Calculated properties

Compound & Symmetry & Method & Electron density of states mass [m_e] & Effective density of conduction states at 300 K [per cm³] & Distance to the next conduction band [eV] & Hole mass [m_e] & Hole density of states mass [m_e] & Effective density of valence states at 300 K [per cm³] \\
\hline
orthorhombic Ba2MgHfSe5 & Cmc2_1 & r2SCAN+rVV10 & 0.83 & 1.9e+19 & 0.19 & 1.4 & 1.5 & 4.7e+19 \\
monoclinic C5HN7 & P2_1/c & r2SCAN+rVV10 & 3.4 & 1.6e+20 & 0.00 & 8.0 & 8.2 & 5.9e+20 \\